InGaZnO4 (amorphous), Ga atom (neighbours O at 1.86, 1.87, 1.92 and 1.93 Å; nearest metal Zn at 2.98 Å; 2.33 Å from the defect) at an O vacancy (charge +2; the missing O was bonded to 2 Ga and 1 Zn; nearest metals Ga at 2.3 Å, Zn at 2.6 Å, Ga at 3.0 Å, Ga at 3.4 Å and Zn at 3.4 Å) by HSE06 on r²SCAN geometries (remark: such values missed their lab check; a learned potential made the glass) -> quadrupole coupling C_Q of ⁷¹Ga 53.3 MHz, field-gradient asymmetry η 0.29